Density, by material and method

P4N4Cl8 (K form): expt.: 2.18 g/cm³ (pycnometry) | calculated: r²SCAN+rVV10 2.3 g/cm³
face-centered cubic Al: expt.: 2.7 g/cm³ (cubic, 293 K); 2.69 g/cm³ (fcc, 293 K) | calculated: GGA-PBEsol 2.768 g/cm³; LDA 2.83 g/cm³; r²SCAN 2.82 g/cm³
wadsleyite (Mg2SiO4) (Imma): expt.: 3.474 g/cm³ (β, 300 K); 3.49 g/cm³ (beta (modified spinel)) | calculated: HSE 3.474 g/cm³; r²SCAN 3.47 g/cm³; GGA-PBEsol 3.456 g/cm³
NiRhAs (P4/nmm): expt.: 10.09 g/cm³ (zaccariniite); 10.19 g/cm³ (zaccariniite, Cu2Sb type, calculated from X-ray cell) | calculated: GGA-PBE 9.75 g/cm³; r²SCAN 10.01 g/cm³; GGA-PBEsol 10.15 g/cm³
KScO2 (R-3m): expt.: 3.46 g/cm³ (α-NaFeO2 type, powder) | calculated: HSE 3.52 g/cm³; GGA-PBEsol 3.568 g/cm³; GGA-PBE 3.44 g/cm³
AlPO4·2H2O (P21/c): expt.: 2.54 g/cm³ (metavariscite, specific gravity of mineral); 2.51 g/cm³ (metavariscite); 2.535 g/cm³ (metavariscite, X-ray density); 2.53 g/cm³ (metavariscite, X-ray density) | calculated: r²SCAN+rVV10 2.56 g/cm³; r²SCAN 2.52 g/cm³
cubic perovskite KMgF3 (Pm-3m): expt.: 3.15 g/cm³ (perovskite); 3.188 g/cm³ (cubic perovskite, 293 K, X-ray density); 3.2 g/cm³ | calculated: GGA-PBE 3.008 g/cm³
UCu2Sn (P63/mmc): expt.: 10.72 g/cm³ (hexagonal) | calculated: GGA-PBE 10.59 g/cm³
LaSBr (Pbca): expt.: 4.72 g/cm³ (CeSI type, orthorhombic, X-ray density) | calculated: r²SCAN 4.66 g/cm³; HSE06+D3 4.92 g/cm³
Ca2GeS4 (Pnma): expt.: 2.66 g/cm³ (orthorhombic, calculated from X-ray cell); 2.58 g/cm³ (orthorhombic) | calculated: HSE 2.6 g/cm³; r²SCAN 2.62 g/cm³; r²SCAN+rVV10 2.66 g/cm³
HfP2 (Pnma): expt.: 8.165 g/cm³ (X-ray) | calculated: r²SCAN 8.11 g/cm³; r²SCAN+rVV10 8.18 g/cm³
hexagonal La2O3 (P-3m1): expt.: 6.48 g/cm³ (hexagonal, X-ray cell dimensions) | calculated: GGA-PBE 6.517 g/cm³; GGA-PBEsol 6.788 g/cm³; PBE0 6.62 g/cm³
CsLa(SO4)2 (P21/c): expt.: 4.19 g/cm³ (monoclinic) | calculated: r²SCAN 4.07 g/cm³
Sr6Ga5N (R-3c): expt.: 4.4 g/cm³ (trigonal, X-ray density) | calculated: r²SCAN 4.45 g/cm³
Cu4GeS4 (P21/c): expt.: 4.789 g/cm³ (monoclinic, single crystal, from X-ray cell) | calculated: HSE 4.64 g/cm³; r²SCAN+rVV10 4.91 g/cm³; r²SCAN 4.83 g/cm³
rock-salt TmN: expt.: 10.84 g/cm³ (cubic, theoretical (fully dense) density) | calculated: r²SCAN+rVV10 11.15 g/cm³; r²SCAN 11.1 g/cm³; GGA-PBE 10.81 g/cm³